DFT results

Si6C5Ge (space group C222, no. 21) | DD-r²SCANH | computed widest DOS gap near the Fermi level EF 1.020 eV | computed HOMO-LUMO gap 1.020 eV
NbMoS2Se2 (space group P3m1, no. 156) | GFN1-xTB (tight binding) (remark: doubtful: it relaxed to a cell whose proportions differ from the given one's by over 8%) | electronic density of states near the Fermi level (within about 0.4 eV) 0.520 states/eV per atom
Ta2NbWC2(11-20) slab (space group P3m1, no. 156), 4.6 Å thick layer | r²SCAN+SOC | electronic density of states near the Fermi level (within about 0.2 eV) 0.708 states/eV per atom
K2NaCoN6O12 (space group Fm-3, no. 202), neutral vacancy on the N sublattice (VN), 44 atoms/cell | HSE | computed widest DOS gap near the Fermi level EF 3.291 eV | computed HOMO-LUMO gap 3.291 eV | total magnetization of the cell 1 Bohr magnetons | highest spin moment of any atom 0.388 Bohr magnetons
Ta2NbGe2 (space group P4/mbm, no. 127) | SevenNet-0 (machine-learned potential) | isotropic shear modulus μ (Hill approximation) 33.59 GPa | Hill-averaged Young's modulus 94.20 GPa | elastic stiffness coefficient c11 204.7 GPa | elastic stiffness coefficient c12 119.7 GPa | elastic stiffness coefficient c13 151.4 GPa | elastic stiffness coefficient c33 192.8 GPa
NiGaO3(100) slab (space group R-3, no. 148), 8.2 Å thick layer | r²SCAN | highest spin moment of any atom 0.907 Bohr magnetons
VSiSb (space group P4/nmm), Nb substituting for V, 1 in 8 | MS1 | electronic density of states near the Fermi level (within about 0.4 eV) 0.229 states/eV per atom
niobium tetratelluride (space group C2/c, no. 15), Ba incorporated on the Nb sublattice (BaNb), site fraction 1/6 | LDA (remark: doubtful: it includes the strain energy of another functional's geometry) | substitution energy E_sub -0.42 eV
UNi2Al3 (space group Cmmm), neutral Ni-on-U antisite, 36-atom cell, from the pure elements | rVV10 (remark: doubtful: it includes the strain energy of another functional's geometry) | defect formation energy 2.75 eV
MgZn5S5Se (space group Pm, no. 6), neutral vacancy on the S sublattice (VS) (site 3 of 5), 24-atom supercell, elemental reference states | GGA-PBEsol | defect formation energy 3.75 eV
TiPdIn (space group P6_3/mmc, no. 194) | r²SCAN | cell length a 4.642 angstrom | unit cell dimension c 5.543 angstrom
YSc2InN4 (space group P2/m, no. 10) | GGA-PBEsol | bulk modulus B 190 GPa
BaPb2F5I(100) slab (space group P4/nmm, no. 129), 6.0 Å thick layer | r²SCAN (remark: doubtful: it includes the strain energy of another functional's geometry) | E_surf 0.49 J/m2
KErTe2(11-20) slab (space group R-3m, no. 166), 4.4 Å thick layer | HSE | net spin moment 0.75 μB/atom
MgZr3 (space group Pmmn), (100) surface, 10.3 Å film | r²SCAN | computed bandgap energy 0.00 eV
Cd4OF6 (space group P42/nmc), neutral Cd vacancy, 44-atom cell | r²SCAN+D3(BJ) | total magnetization of the cell 2 Bohr magnetons | highest spin moment of any atom 0.899 Bohr magnetons
ordered In0.25Ga0.25Al0.5P(100) slab (space group I-42m, no. 121), 13.9 Å thick layer | GGA-PBEsol | electron affinity 4.17 eV
PbSnSSe(010) slab (space group Cm, no. 8), 18.8 Å thick layer | r²SCAN | electron affinity 3.61 eV
TaSi2 (space group P3212), Fe substituting for Ta, 1 in 9 | r²SCAN+rVV10 | electronic density of states near the Fermi level (within about 0.4 eV) 0.288 states/eV per atom
VHfNbC3 (space group P3m1, no. 156) | r²SCAN | electronic density of states near the Fermi level (within about 0.4 eV) 0.316 states/eV per atom
ordered In0.5Al0.25Ga0.25S0.25Se0.75 (space group Pm, no. 6) | HSE06+D3(BJ) | mixing energy relative to In2Ga2SSe3 and In2Al2SSe3 in the Pm structure -5.586 meV atom⁻¹
NaCuZrTe3(100) slab (space group Pnma, no. 62), 22.1 Å thick layer | r²SCAN+D3(BJ) | E_surf 0.35 J/m2
Pt2Sn3 (space group R-3c, no. 167) | SG4 (remark: doubtful: it includes the strain energy of another functional's geometry) | heat of formation -0.48 eV/atom
Bi2Sb4Se3Te6 (space group Cm, no. 8), 2D sheet, N = 2 layers | HSE06+D3(BJ) (remark: doubtful) | electron affinity 4.45 eV